Calculated properties

| Crystal | Space group | Method | Remark | Formation energy [eV per atom] |
|---|---|---|---|---|
| In3GaAlSb5 | Imm2 | DFT-PBEsol | - | -0.08 |
| Ga₂In | I4/mmm, tetragonal | MACE-MPA-0 (machine-learned potential) | doubtful: it relaxed to a cell whose proportions differ from the given one's by over 8% | 0.02 |